Computed values

According to r2SCAN meta-GGA, an N vacancy with added O near the interface of SiO2 on Si3N4 (model 2) (0.0 Å into the amorphous Si3N4 from interface 1) (remark: one site in one model; shallow levels aren't counted) has a stable charge state at the a-Si3N4 VBM of 1 e and an equilibrium defect charge in the n-type limit, E_F = E_C of amorphous Si3N4 of -1 e. At the r2SCAN molecular dynamics level, one impact of a neutral 5 eV O atom on reconstructed adsorbate-free β-Si3N4(0001) (0° off-normal, 0 K slab, initial line of flight 1.78 Å from N (z = 0.8 Å) and 0.46 Å from Si (z = 1.9 Å), depth z positive into the slab from the outermost host atom) (remark: one trajectory, not a mean) shows an instantaneous separation r between the projectile and its nearest neighbour at 1.1 fs of 3.02 angstrom, an instantaneous separation r between the projectile and its nearest neighbour at 9.1 fs of 2.53 angstrom, an instantaneous separation r between the projectile and its nearest neighbour at 16.8 fs of 2.13 angstrom, an instantaneous separation r between the projectile and its nearest neighbour at 24.8 fs of 1.68 angstrom, an instantaneous separation r between the projectile and its nearest neighbour at 31.3 fs of 1.33 angstrom and an instantaneous separation r between the projectile and its nearest neighbour at 40.2 fs of 1.87 angstrom. At the r2SCAN+rVV10 level, the etch step CF4(g) → CF3 (on 1 C) + F (on 1 C) (CF4 breaking its C-F bond) on clean C(100)-(2×1) diamond with symmetric dimers (cell area 1.01 nm²) (remark: not checked against measurements; r2SCAN+rVV10's magnetism here may be an artefact) shows a ΔE‡ relative to the adsorbed reactants of 2.02 eV, a transition-state energy relative to the separated reactants of 1.77 eV, a back-reaction barrier of 4.06 eV and an overall forward barrier (maximum energy rise between any two states in reaction order) of 2.02 eV. At the r2SCAN on HSE06 geometries level, an Os atom occupying a Ti lattice site (Os(Ti)) in antiferrodistortive strontium titanium trioxide (charge +3, spin 1/2, about C1 symmetry, nucleus: O with 1 Os at 1.87 Å, 1 Ti at 2.16 Å and 2 Sr at 2.81 to 2.82 Å, 1.87 Å from the atom with the most spin, mean of 2 alike) (remark: some of the distortion may be the host's own; in a test radical the isotropic part was over 25% off the all-electron value) shows an isotropic ¹⁷O hyperfine constant A_iso of -11.3 MHz and a ¹⁷O dipolar hyperfine coupling T (A∥ = a_iso + 2T) of -16.2 MHz. According to RPBE, diffusion of the Ta vacancy along the Σ7 (21-30) twin boundary in WC-type TaN (remark: not checked against measurements) has an energy change on moving the defect from bulk TaN to the boundary (negative if energetically favourable) of 0.04 eV. At the rev-vdW-DF2 level, the reaction H2O* → OH* + H* on Ru(10-15) precovered with 1.8 (Cp) per nm² (1.69 nm² cell) shows a TS O···H distance (bond cleavage) of 1.42 angstrom, a rigid-slab imaginary frequency at the first-order saddle point, given as a positive number of 1165 1/cm, a Q_ads^TS (Bader, net) of -0.37 e and a zero-point vibrational energy correction to the forward reaction barrier of -0.20 eV. At the r2SCAN meta-GGA level, S replacing Si at the (114)[1-10] STGB in C11b WSi2 (Si substitutional site, 0.2 Å off the boundary plane, 1 solute/0.82 nm²) (remark: not checked against measurements) shows an E_seg relative to a substitutional site in bulk WSi2 (negative if bound) of -1.43 eV. At the r2SCAN meta-GGA level, Cd_Ga at the Sb core of the 90° Shockley partial dislocation in GaSb (gallium(III) antimonide) (F-43m) (Burgers vector 1/6⟨112⟩, line along ⟨110⟩, glide plane (111), core structure: glide set, with the double-period reconstruction, one defect per 17.3 Å of line) shows a d_NN(Cd) at the dislocation core, q = -1 of 2.79 angstrom, a Löwdin atomic charge of Cd at the dislocation core (defect charge state -1) of 1.17 e, a distance of the lowest-energy site from the dislocation core centre, charge state -1 of 4.5 angstrom and a ΔV/V (Voronoi) of its most favorable site in the clean core (q = -1) of 6.3 %. At the r2SCAN with semicore states level, an O atom (bonded to 3 In at 2.00 to 2.12 Å) in amorphous In-Ga-Zn-O (In:Ga:Zn = 10:1:1) (pristine, quenched model 7) (remark: such values missed their lab check; a learned potential made the glass) shows a ¹⁷O QCC (C_Q) of 4.77 MHz. At the HSE06 on r2SCAN+rVV10 geometries level, zinc blende AlN with Ca on 25% of the cation sites and Sn on 25% of the cation sites (stress-free, one quasi-random Al24Ca12Sn12N48 cell) (remark: not checked against measurements) shows a total energy difference with respect to the wurtzite phase of 77.5 meV per formula unit. At the HSE06 on r2SCAN+rVV10 geometries level, an SnS-type monolayer of PbGeSe2 (Ge and Se above, Pb and Se below) (optimized from a polar starting geometry) (remark: not checked against measurements; another form is lower than the polar one) shows a calculated VBM–CBM gap of 1.48 eV. At the DFT (PBEsol) level, a single Mn atom adsorbed at the B step edge (triangular microfacet) of Rh(111) shows a total-energy difference, adatom at the base of the step minus adatom on the terrace of -0.779 eV. At the DFT (PBEsol) level, polar orthorhombic Hf0.5Zr0.5O2 (space group 29) with cation-site Al at 6.25% and compensating O vacancies on 1.56% of the O sublattice (biaxially strained (+1%) (001) film, single Hf15Zr15Al2O63 SQS, coherent polarization reversal, O-crossing path through Pbcm (cation planes traversed)) (remark: the same calculation in r2SCAN+rVV10 missed its lab check; real films switch at far lower fields) shows an E_c,int from the path's maximum slope, forward direction of 18.1 MV/cm and a theoretical intrinsic coercivity from the steepest slope of the polarization-reversal path, backward of 15.4 MV/cm. According to r2SCAN meta-GGA, interstitial H near the interface of Si3N4 on the polar faces of GaN (5.0 Å into the amorphous Si3N4 from interface 1, the Ga face, (0001), of GaN against Si3N4, bonded to 1 N at charge +1, bonded to 1 Si at charge -1) (remark: one site in one model; shallow levels aren't counted; its depth differs with its charge) has a stable charge from the valence band maximum to the conduction band minimum of GaN of 1 e. According to r2SCAN on PBEsol geometries, amorphous Ti36Al24C40 (melt-quenched) (remark: some light atoms bonded to each other; not fully relaxed; a learned potential made the glass) has a rough Ti-derived fraction of the atom-projected DOS at the Fermi level of 86 %, a rough Al-derived fraction of the atom-projected DOS at the Fermi level of 4 % and a rough C-derived fraction of the atom-projected DOS at the Fermi level of 10 %. At the r2SCAN meta-GGA level, an O atom (bonded to 4 In; 3.31 Å from the defect) at an O vacancy (charge +2; the missing O was bonded to 2 In and 1 Ga; nearest metals Ga at 2.0 Å, In at 2.5 Å, In at 3.0 Å, In at 3.2 Å and Ga at 3.4 Å) in amorphous InGaO_x (In/Ga = 3/1) (remark: such values missed their lab check; a learned potential made the glass; includes a lasting rearrangement of the glass) shows a ¹⁷O QCC (C_Q) of -1.49 MHz and an EFG asymmetry parameter η of 0.65. According to DFT-LDA, a perovskite (BaTiO3)_8 cell with Mg occupying 1 and Nb occupying 2 of the Ti positions (lowest-energy configuration found, zero stress, space group Cm, pseudocubic axes with a ≤ b ≤ c) (remark: not checked against measurements; the cell is polar, so this may be a frozen ferroelectric's response; includes local shifts around the defects) has a P_ionic from formal oxidation states of 12.3 μC/cm2. At the HSE06-D3//r2SCAN+rVV10 level, hydroxylated α-Al2O3(0001) with 5.1 terminal OH and 5.1 bridging OH per nm², with SiH2Cl2 adsorbed (coverage 0.73 per nm², reacted: split into SiOH3Cl (with OH from the surface, unbound) and Cl (on Al), 1 Si-Cl bond opened) (remark: not checked against measurements; other products may be lower) shows a reactive chemisorption energy, gas-phase reference (negative = exothermic) of -1.35 eV. At the r2SCAN-D4/SMD//B3LYP-D4 level, the aqueous reaction of HCl with GeF3-NHGe(OH)3 (a model cluster for the oxidised surface of germanium nitride) that breaks the Ge–N bond (3 additional explicit water molecules, 1 M preassociated etchant, associative pathway) (remark: this method missed its lab check) shows a Gibbs free energy of association of the separated reactants into the reactant complex at 25 °C of 14.8 kJ mol⁻¹, a ΔG for forming the first intermediate, an adduct, from the separate reactants at 25 °C of -26.4 kJ mol⁻¹, a Gibbs free energy of the second transition state (H transfer) relative to the separated reactants at 25 °C of -22.9 kJ mol⁻¹, a ΔG(separated reactants → adduct Int2) at 25 °C of -28.7 kJ mol⁻¹, a ΔG(TS3, Ge–O formation) vs. separated reactants at 25 °C of -20.4 kJ mol⁻¹ and a relative free energy ΔG of the adduct INT3 at 25 °C with the separated reactants as reference of -73.5 kJ mol⁻¹. At the binary-encounter-Bethe (BEB) theory on G0W0 levels//ωB97X-D3(BJ) level, gaseous In(acac)3 (name: tris(acetylacetonato)indium) (remark: not checked against measurements) shows a Maxwellian electron-impact ionization rate coefficient at T_e = 2 eV of 1.5e-15 m³/s, a Maxwellian electron-impact ionization rate coefficient at T_e = 3 eV of 1.1e-14 m³/s, a Maxwellian electron-impact ionization rate coefficient at T_e = 5 eV of 6.7e-14 m³/s and a Maxwellian electron-impact ionization rate coefficient at T_e = 10 eV of 3.5e-13 m³/s. At the HSE06-D3(BJ)//r2SCAN+rVV10 level, the reaction Zr(PMe3)* + 4 F* → Zr vacancy + ZrF4(PMe3)(g) at a top Zr atom (originally bonded to 6 F; already out on the surface, 6.4 Å from its lattice site) on F-terminated m-ZrO2(-111) (18.0 F nm⁻²) (rebuilt surface, 1.33 nm² simulation cell) (remark: not checked against measurements; a state may be metastable; the surface has many rebuilt forms, and lower ones may exist; the surface is metastable, as it has a lower form) shows a ΔE_des of the etch product of 3.28 eV. According to optB88-vdW//rev-vdW-DF2, the reaction Si3H8* → SiH3SiHSiH3* + H* on Si-terminated Mo3Si(110) precovered with 7.4 Br per nm² (1.35 nm² cell) (remark: the same calculation in rev-vdW-DF2 missed its lab check on clean surfaces' barriers; the saddle has no imaginary mode on a rigid slab; it binds differently on the clean surface) has a difference in gas-referenced transition-state energy between the covered and clean surfaces (covered − clean) of 2.20 eV. At the r2SCAN meta-GGA level, the Mg-Ti pair (Mg(Si)–Ti(Si)) in 4H-carborundum (both defects at cubic (k) sites of the Si sublattice, net magnetic moment 1 μB when the charge is -1 and 0 μB when it is -2) (remark: such barriers missed their lab check, and real ones can be far lower) shows a classical electron capture barrier at charge -1 from the configuration coordinate diagram of 1.29 eV, an electron capture barrier from Marcus theory (initial charge state -1) of 2.04 eV and a Marcus barrier for hole capture in charge state -2 of 0.28 eV. According to r2SCAN meta-GGA, a Zn atom (bonded to 4 O; 3.97 Å from the defect) at interstitial H (charge -1; as H on metal; nearest metals Ga at 1.5 Å, Ga at 2.6 Å, Zn at 2.9 Å, Zn at 3.0 Å and Ga at 3.1 Å) in amorphous Ga-Zn oxide (Ga:Zn = 1:2) (remark: such values missed their lab check; a learned potential made the glass; usually not the lowest form at this charge; includes a lasting rearrangement of the glass) has a ⁶⁷Zn NMR quadrupolar coupling parameter C_Q of 35.2 MHz and an EFG asymmetry parameter η of 0.49.